First-principles data

compound  system  functional  transition-state Al–H bond length for the bond being broken [Å]  absolute value of the transition-state imaginary frequency, frozen slab [cm-1]  Bader charge on the adsorbate in the transition state (net) [e]  zero-point vibrational energy correction to the forward reaction barrier [eV]
reaction AlH3(N(CH3)3)* → AlH2(N(CH3)3)* + H* on Al/Ni-terminated NiAl(110) precovered with 2.1 PF3 per nm²  surface cell area 0.94 nm²  rev-vdW-DF2  2.22  266  0.31  -0.02